Within MACE-MPA-0 (machine-learned potential), Ge4SnC3 (P3m1, no. 156) is found to have a heat of formation of 0.63 eV atom⁻¹. VZnAgS3O (P1, no. 1) was studied in r²SCAN, where its heat of formation equals -0.98 eV atom⁻¹. Zn5MgS2Te4 (P3m1, no. 156) was studied in vdW-DF2, where its heat of formation equals -0.68 eV atom⁻¹. Within LDA, GaAl3Ca6As8 (P1, no. 1) is found to have a heat of formation of -0.99 eV atom⁻¹. ScBiF6 (R-3, no. 148) was studied in r²SCAN (remark: doubtful), where its heat of formation equals -3.38 eV atom⁻¹. Cd2AgSc (Fm-3m, no. 225) was studied in SevenNet-l3i5 (machine-learned potential), where its heat of formation equals -0.22 eV atom⁻¹. Ti2RuAl (Immm) was studied in MS0, where its heat of formation equals -0.53 eV atom⁻¹. GaCu2Y2 (Cmmm, no. 65) was studied in GGA-PBEsol, where its heat of formation equals -0.41 eV atom⁻¹. Within MACE-MPA-0 (machine-learned potential), SrBaSeSO8 (P3m1, no. 156) is found to have a heat of formation of -2.09 eV atom⁻¹. In2BC2 (I4/mmm, no. 139) was studied in HSE06, where its heat of formation equals 0.82 eV atom⁻¹. TiCu3 (Fm-3m) was studied in GGA-PBEsol, where its heat of formation equals -0.08 eV atom⁻¹. InCuZr (P6_3mc, no. 186) was studied in GGA-PBEsol, where its heat of formation equals -0.28 eV atom⁻¹. Within SCAN+rVV10, SnCsI3 (I4/mcm, no. 140) is found to have a heat of formation of -1.23 eV atom⁻¹. ScZnAg2 (P4mm) was studied in SevenNet-0 (machine-learned potential), where its heat of formation equals -0.22 eV atom⁻¹. Zn2CdSe2Te (P3m1, no. 156) was studied in MS2, where its heat of formation equals -0.49 eV atom⁻¹. Within LDA, Ga3Rh2Ba (P6/mmm, no. 191) (remark: doubtful: it includes the strain energy of another functional's geometry) is found to have a heat of formation of -0.53 eV atom⁻¹. Within SevenNet-0 (machine-learned potential), Y4Sr3O9 (R3, no. 146) is found to have a heat of formation of -3.23 eV atom⁻¹. Within HSE06, Pd5SiP (P4/mmm, no. 123) is found to have a heat of formation of -0.63 eV atom⁻¹. GaAlIn2N3As (Cm, no. 8) was studied in HSE06, where its heat of formation equals -0.17 eV atom⁻¹. CuHf2Sb3 (P-4m2) was studied in rSCAN (remark: doubtful: it includes the strain energy of another functional's geometry), where its heat of formation equals -0.40 eV atom⁻¹. Within r2SCAN+D4, Au3K3P2 (R-3m, no. 166) is found to have a heat of formation of -0.54 eV atom⁻¹. Within r2SCAN+rVV10, TiHfCSb (P6_3mc, no. 186) is found to have a heat of formation of -0.84 eV atom⁻¹. Within LAK, RhCoZr2 (P4/mmm, no. 123) (remark: doubtful: it includes the strain energy of another functional's geometry) is found to have a heat of formation of -0.54 eV atom⁻¹. Within MACE-MPA-0 (machine-learned potential), LaLu3S8 (P1) is found to have a heat of formation of -1.71 eV atom⁻¹.